Simulation summary

Compound; System; Theory; Remark; ΔE_ads prior to reaction (< 0 when bound) [eV]; E_rxn (product minus isolated reactants) [eV]
a-SiO2 (4.1 OH/nm²); "etch step (*O)2SiCl2 + Cl2(g) → (*O)SiCl3 + *OCl (Cl2 breaking the Si-O back bond; once the site has reacted with 1 HCl), Si site with initial bond lengths Si-O 1.60, 1.61 Å and Si-Cl 2.03, 2.04 Å, breaking the 1.61 Å bond, 1.45 nm² cell"; HSE06-D3(BJ)//r2SCAN+rVV10 with a ωB97M-V cluster correction; "not checked against measurements; one patch of a glass that a learned potential made; one site of one small amorphous model; the surface is metastable, as it has a lower form"; -0.46; 1.02